PBEsol predicts that Sn diffusing along the (11-21)[1-100] STGB of hcp Ru (remark: the same calculation in r2SCAN missed its lab check) has an energy penalty for substitutional occupancy by Sn relative to its most stable state there of 0.00 eV and an excess energy of the Sn_Ru–V_Ru defect complex over the most favorable Sn state there of 1.44 eV.